DFT results

crystal & symmetry & system & functional & remark & workfunction [eV] \\
\hline
BaSr2CaSb2O & I4mm & (100) surface, 12.3 Å film & mBEEF & - & 3.0 \\
tetragonal ScPt2Zn (100) & I-4m2, tetragonal & t_film = 7.6 Å & HSE06 & - & 4.2 \\
CaAu3Sn3 & P21/m & (010) surface, 4.7 Å film & HSE06 & - & 3.2 \\
monoclinic PdSnSe3 & P2_1/m, monoclinic & 2D sheet, 1-layer & HSE06+D3(BJ) & - & 5.2 \\
tetragonal AuAl (100) & I4/mcm, tetragonal & t_film = 13.1 Å & PBEsol & - & 4.2 \\
Fe2Co2Al & R-3m & (0001) surface, 4.1 Å film & PBEsol+SOC & - & 4.0 \\
Sc2N & - & slab model of the (001) surface, thickness ≈ 7 Å, Ga substituted for the outermost Sc & HSE06 & doubtful & 3.0 \\
tetragonal MgInAl (100) & P4/nmm, tetragonal & t_film = 6.2 Å & HSE06 & doubtful & 3.9 \\
monoclinic ZrTi2Nb6 (100) & C2/m, monoclinic & t_film = 9.6 Å & HSE06 & - & 3.5 \\
cubic Ca8PN4 (001) & F-43m, cubic & t_film = 15.7 Å & optPBE-vdW & - & 2.4 \\
Ti2CO & - & slab model of the (110) surface, thickness t ≈ 8 Å & HSE06 & - & 3.1 \\
RuAl3 & P42/mnm & (100) surface, 9.7 Å film & HSE06 & - & 4.1 \\